At the DFT (r2SCAN) level, a (1 0 0)-oriented tetragonal CaWO4 surface in I41/amd (3.7 Å film) shows an ionization potential of 7.77 eV.

According to DFT (r2SCAN), a neutral selenium vacancy (V_Se) (site 2 of 4) in monoclinic BaGe3Se4 in Pm (32-atom cell) has a theoretical widest DOS gap near the Fermi level E_F of 0.590 eV and a theoretical HOMO-LUMO gap of 0.183 eV.

At the HISS+SOC level, a (0 1 0)-oriented monoclinic In2Ga3P4As surface in Cm (8.0 Å film) shows a theoretical lowest direct band-gap energy E_dir of 2.349 eV.

According to r2SCAN+rVV10, TiCo3 in P63/mmc (remark: doubtful) has a density of states within about 0.4 eV of the Fermi energy of 0.816 states/eV per atom, a spin polarization P close to the Fermi level of -83.06 % and a maximum local spin moment of 1.358 Bohr magnetons.

At the hybrid DFT (HSE06) level, triclinic SrCaIrAuIn4 in P1 shows a density of states within about 0.4 eV of the Fermi energy of 0.373 states/eV per atom and an energy of mixing ΔE_mix (reference states: Sr2IrAuIn4 and Ca2IrAuIn4, both in space group Amm2) of 4.239 meV atom⁻¹.

According to DD-PBE0, a neutral lutetium vacancy (V_Lu) (site 4 of 4) in rhombohedral Sr3Lu4O9 in R3 (32-atom cell) has a theoretical widest DOS gap near the Fermi level E_F of 4.247 eV, a theoretical HOMO-LUMO gap of 0.551 eV, a net spin magnetisation per cell of 3 Bohr magnetons and a maximum local spin moment of 0.579 Bohr magnetons.

According to r2SCAN+rVV10+SOC, the (001) surface of HfCoSi in Pnma (14.0 Å film) (remark: doubtful: it includes the strain energy of another functional's geometry) has a surface energy γ of 3.15 J m⁻².

According to DFT (r2SCAN), neutral ytterbium on the iridium site (Yb_Ir) in C15 YbIr2 (24-atom cell) has an average outward displacement of the defect's nearest neighbors of 0.075 angstrom and a max. displacement of host atoms of 0.103 angstrom.

At the PET-OMAD-S (machine-learned potential) level, tetragonal Hf2CuGa2 in P4/mbm shows a G_Hill of 81.25 GPa, a VRH-averaged elastic modulus E of 198.9 GPa, an elastic stiffness c11 of 203.7 GPa, an elastic stiffness c12 of 64.09 GPa, an elastic stiffness c13 of 86.71 GPa and an elastic stiffness c33 of 200.9 GPa.

At the M06-SX level, tetragonal Fr4TiSe4 in I-42m shows a theoretical widest DOS gap near the Fermi level E_F of 3.003 eV and a theoretical HOMO-LUMO gap of 3.003 eV.

At the PET-OMat-S (machine-learned potential) level, monoclinic Fe4Pt4Pd2Mn5Ni in P2/m (remark: not the ground state) shows a K_0 of 144 GPa.

According to hybrid DFT (HSE06), a neutral silver interstitial (Ag_i) in hexagonal YAg6Al4 in P-6m2 (33-atom cell) has a density of states within about 0.4 eV of the Fermi energy of 0.240 states/eV per atom.